Calculated properties

r2SCAN meta-GGA run on amorphous InGaZnO4 of low density (4.75 g/cm³), Ga atom (neighbours O at 1.73, 1.79 and 1.81 Å; nearest metal Ga at 2.96 Å; 2.45 Å from the defect) at an O vacancy (charge +2; the missing O was bonded to 1 In and 1 Ga; nearest metals In at 2.4 Å, Ga at 2.5 Å, In at 3.0 Å, Ga at 3.3 Å and Zn at 3.3 Å) (remark: not checked against measurements; a learned potential made the glass; includes a lasting rearrangement of the glass; without the cell's charged background, about 0.2 eV higher per unit of positive charge; with the core hole its sign may differ) finished: ΔE_B(Ga 1s, initial state) with respect to the pristine-film Ga average = 1.00 eV, initial-state Ga 1s core-level binding energy shift relative to the same atom in the defect-free structure = 1.20 eV